r²SCAN gives BeAlB in F-43m, No. 216 a net spin moment of 0.00 Bohr magnetons per atom.
GGA-PBEsol predicts that ScHfInN in P-3m1, No. 164 has a net spin moment of 0.00 Bohr magnetons per atom.
r²SCAN gives ZrVGe in I4/mmm, No. 139 a net spin moment of 0.00 Bohr magnetons per atom.
HSE predicts that NaLiZn4In2Te8 in P-4, No. 81 has a net spin moment of 0.00 Bohr magnetons per atom.
r²SCAN+U gives MgWO4 in P-1 a net spin moment of 0.00 Bohr magnetons per atom.
r²SCAN gives Li5Sn2 in R-3m, No. 166 a net spin moment of 0.00 Bohr magnetons per atom.
r²SCAN gives Ni3Pt7 in C2/m, No. 12 a net spin moment of 0.49 Bohr magnetons per atom.
r²SCAN predicts that Gd2Si2O7 in P2_1/c, No. 14 (remark: the magnetic order is undecided) has a net spin moment of 0.00 Bohr magnetons per atom.